DFT results

r2SCAN gives RbTlGeTe4 (#82) an enthalpy of formation of -0.39 eV atom⁻¹.

r2SCAN+rVV10 predicts that SnVO3 (#99) has a calculated Eg of 1.45 eV.

PBE+U predicts that Li2Fe3O5 (P1) (remark: the magnetic order is undecided) has a net magnetization of 0.00 μB/atom.

the learned potential PET-MAD, at its own relaxed structure and not DFT's predicts that Si3As4 (#121) has a volume after relaxation with a machine learning potential of 22.10 A^3/atom, a MLIP formation energy (MLIP-relaxed structures) of -0.032 eV atom⁻¹ and a formation energy with respect to competing phases, with relaxations and energies from the same ML interatomic potential of 77 meV atom⁻¹.

r2SCAN+rVV10 predicts that Ag3Au3Sb2S6 (#1) has a calculated minimum direct energy gap of 1.56 eV.

HSE06 predicts that Ba2SiTe4 (#11) has a calculated Eg of 1.09 eV.

r2SCAN+rVV10 gives TlCuMnTe2 (#119) an atomic volume of 26.2 A^3/atom.

PBE gives Cr2RhPt (P4/mmm) a net magnetization of 0.00 μB/atom.

r2SCAN predicts that lithium azide (#12) has an atomic volume of 10.7 A^3/atom.

r2SCANh predicts that Y2HfWO8 (#5) has a calculated Eg of 4.06 eV.

In the lab, BiVO4 (pucherite, Pbcn) shows a density of 6.57 g/cm³ (calculated from X-ray cell). PBE predicts that BiVO4 (Cm) has a D_calc of 4.37 g/cm^3, a decomposition energy (negative if stable) of 65 meV atom⁻¹ and a cohesive energy per atom of 5.32 eV atom⁻¹.

r2SCAN gives CaO6 (#141) a net magnetization of 0.00 μB/atom.

r2SCAN+U gives cesium nickel trifluoride (#221) an E_AFM − EFM at the same geometry of -49.9 meV per magnetic atom, a shift in FM stabilisation energy relative to antiparallel order for each 1% of volume expansion of 1.62 meV per magnetic atom, an excess volume ΔV/V of the FM configuration over the antiparallel configuration of 0.43 %, a ratio of local moment magnitudes in the ferromagnetic state to those in the antiferromagnetic state of 1.02, a relative decrease in the AFM stabilization energy for a 1% volume expansion of 3.3 % and an E(FM) − E(AFM) with both orders on one fixed structure of 50 meV per magnetic atom.

r2SCAN+rVV10 gives cesium magnesium tribromide (#221) a rigidity modulus of 19.3 GPa and an E of 48 GPa.

r2SCAN+D4 predicts that 2H-molybdenum ditelluride has an exfoliation energy of 19.8 meV/Å^2.

PBE gives SrAuGa2Si (#107) a net magnetization of 0.00 μB/atom.